Computed values

compound  symmetry  case  functional  density of states within about 0.4 eV of the Fermi level [states/eV per atom]
ordered Hf₀.₂Ti₀.₈Se₁.₆Te₀.₄  P-3m1, trigonal  Hᵢ⁰ defect, periodic cell with 45 atoms  r2SCAN-L  0.417